crystal  space group  system  measured  functional  remark  result
IrCoPbO6  P-31m  -  -  mBEEF  -  D(E) averaged from about 0.4 eV below to about 0.4 eV above EF 0.607 states/eV per atom; spin polarization around the Fermi energy 19.21 %; largest on-site spin moment 0.330 Bohr magnetons
La2CuP2O  C2/m  -1% biaxial strain in the (001) plane  -  WC  -  D(E) averaged from about 0.4 eV below to about 0.4 eV above EF 0.162 states/eV per atom
Co4FePtNi12  P-1  +2% uniaxial strain along [100]  -  DFT (r2SCAN)  -  D(E) averaged from about 0.4 eV below to about 0.4 eV above EF 0.939 states/eV per atom; spin polarization around the Fermi energy -69.93 %; largest on-site spin moment 3.101 Bohr magnetons; elastic strain energy 3.687 meV atom⁻¹; uniaxial stress σ (positive in tension) 5.244 GPa
TaSn3TeSe7  Pm, No. 6  -  -  TASK  -  D(E) averaged from about 0.4 eV below to about 0.4 eV above EF 0.260 states/eV per atom
CoPt4Ni3Si4  Pm  +3% biaxial strain in the (001) plane  -  DFT (r2SCAN)  -  D(E) averaged from about 0.4 eV below to about 0.4 eV above EF 0.334 states/eV per atom; elastic strain energy 19.24 meV atom⁻¹; mean in-plane stress σ∥ (positive = tensile) 7.826 GPa
Pd4Pt4Si3Ge  I4mm  -  -  hybrid DFT (HSE06)  -  D(E) averaged from about 0.4 eV below to about 0.4 eV above EF 0.162 states/eV per atom
Pb5GaMn6Zr  P-6m2, No. 187  -  -  hybrid DFT (HSE06)  not the ground state  D(E) averaged from about 0.4 eV below to about 0.4 eV above EF 0.383 states/eV per atom; spin polarization around the Fermi energy -18.56 %; largest on-site spin moment 4.310 Bohr magnetons
germanium diselenide  Pa-3, No. 205  -  GeSe2 (amorphous): shear modulus = 10 GPa, Young's modulus = 27.5 GPa  r2SCAN+rVV10  -  D(E) averaged from about 0.4 eV below to about 0.4 eV above EF 0.334 states/eV per atom; VRH shear modulus G 8.82 GPa; isotropic Young's modulus in the Voigt–Reuss–Hill (VRH) scheme 24.95 GPa; E − E(P41212) 190.1 meV atom⁻¹; Hill-averaged Poisson ratio 0.414; longitudinal sound velocity vl (polycrystalline) 3.420 km s⁻¹